Computed values

A surface Hf atom (bonded to 4 O and 2 F, and to O of the adsorbate; 1.0 Å below the adsorbate-free surface's top heavy atom) beside intact adsorbed MeOH on fluorinated monoclinic HfO2(001), with 7.6 bridging F per nm² (coverage 0.95 per nm²) was studied in PBEsol ΔSCF on r²SCAN+rVV10 geometries (remark: its lab check passed, but had no case like this; one of several forms of this termination; the surface is metastable, as it has a lower form; less sure for a transition metal in a compound), where its ΔBE(Hf 4f7/2) vs. the substrate peak equals 0.15 eV.